Within DFT-r2SCAN, the titanium niobium carbide Ti2Nb2C3 (R-3m) is found to have a density of 6.36 g/cm³, an energy above competing phases of -5 meV/atom, a cohesive energy of 7.27 eV/atom and a states at Fermi level of 0.21 per eV per atom.
cotunnite-type CaH2 (Pnma) was studied in r2SCAN+rVV10, where its density equals 2.00 g/cm³, its energy above competing phases equals -365 meV/atom and its cohesive energy equals 2.99 eV/atom. In experiments on CaH2 (Pnma), the density is 1.9 g/cm³ (298 K) and the cohesive energy is 2.75 eV per atom.
C6H14N4 (C2/c) was studied in r2SCAN+rVV10, where its density equals 1.21 g/cm³, its energy above competing phases equals 200 meV/atom and its cohesive energy equals 4.16 eV/atom.
Within DFT-r2SCAN, ThZn3 intermetallic (P63/mmc) is found to have a density of 8.94 g/cm³, a cohesive energy of 2.87 eV/atom and a states at Fermi level of 0.561 per eV per atom.
Within DFT-r2SCAN, the strontium indium phosphide Sr3InP3 (Pnma) is found to have a density of 4.02 g/cm³, an energy above competing phases of -32 meV/atom and a cohesive energy of 3.73 eV/atom. Measurements on it find a density of 4.06 g/cm³ (orthorhombic, X-ray density).
Within r2SCAN+rVV10, CrCl2F (C2/m) is found to have a density of 2.93 g/cm³, an energy above competing phases of 62 meV/atom and a cohesive energy of 3.86 eV/atom.
Within optB86b-vdW, the bismuth tin selenide Bi2Sn3Se6 (C2/m) (NM calculation) is found to have a density of 6.66 g/cm³ and a states at Fermi level of 0.009 per eV per atom. In the lab, Bi2Sn3Se6 (cubic, Fm-3m) shows a density of 6.5578 g/cm³ (calculated from X-ray cell).
ZnSnSbP (I212121) was studied in r2SCAN+rVV10, where its density equals 5.28 g/cm³, its energy above competing phases equals 56 meV/atom and its cohesive energy equals 2.99 eV/atom.
Within r2SCAN+U, the barium dysprosium nickel oxide BaDy2NiO5 (Immm) is found to have a density of 8.12 g/cm³ and an energy above competing phases of 5 meV/atom.
Ti3MoGa2 intermetallic (P-3m1) was studied in DFT-r2SCAN, where its density equals 6.74 g/cm³, its energy above competing phases equals -45 meV/atom, its cohesive energy equals 4.72 eV/atom and its states at Fermi level equals 0.44 per eV per atom.
Within DFT-r2SCAN, ZnIn2GeN4 (I-42m) is found to have a density of 6.57 g/cm³, an energy above competing phases of 47 meV/atom and a cohesive energy of 3.83 eV/atom.
the yttrium ruthenium germanide Y3RuGe2 (Pnma) was studied in DFT-PBEsol, where its density equals 6.38 g/cm³, its energy above competing phases equals 36 meV/atom and its states at Fermi level equals 0.68 per eV per atom.
the strontium lead tin telluride SrPb2SnTe4 (P4/mmm) was studied in DFT-r2SCAN, where its density equals 6.69 g/cm³, its energy above competing phases equals 17 meV/atom and its cohesive energy equals 3.28 eV/atom.
Within DFT-r2SCAN, Ti4Sn (P21/m) is found to have a density of 5.69 g/cm³, an energy above competing phases of 4 meV/atom, a cohesive energy of 4.67 eV/atom and a states at Fermi level of 0.69 per eV per atom.
Bi3AlSb2O11 (Pc) was studied in DFT-r2SCAN, where its density equals 8.41 g/cm³, its energy above competing phases equals 5 meV/atom and its cohesive energy equals 4.50 eV/atom.
Within DFT-r2SCAN, the strontium zirconium oxide Sr3Zr2O7 (I4/mmm) is found to have a density of 5.16 g/cm³, an energy above competing phases of 37 meV/atom and a cohesive energy of 6.51 eV/atom.